| Compound | System | Theory | Remark | Binding energy of occupied level 7 counted down from the HOMO, degenerate levels counted once [eV] | Binding energy of occupied level 8 counted down from the HOMO, degenerate levels counted once [eV] | Binding energy of occupied level 9 counted down from the HOMO, degenerate levels counted once [eV] | Binding energy of occupied level 10 counted down from the HOMO, degenerate levels counted once [eV] | Binding energy of occupied level 11 counted down from the HOMO, degenerate levels counted once [eV] | Binding energy of occupied level 12 counted down from the HOMO, degenerate levels counted once [eV] |
|---|---|---|---|---|---|---|---|---|---|
| gaseous WClBr4 | name: tetrabromochlorotungsten | G0W0@ωB97X-D3(BJ)//ωB97X-D3(BJ) | not checked against measurements | 11.4 | 12.3 | 12.6 | 12.8 | 13.2 | 13.3 |
| gaseous MoOCl4 | name: tetrachlorooxomolybdenum | G0W0@ωB97X-D3(BJ)//ωB97X-D3(BJ) | not checked against measurements | 14.5 | 15.0 | 15.9 | 16.0 | 25.2 | 25.8 |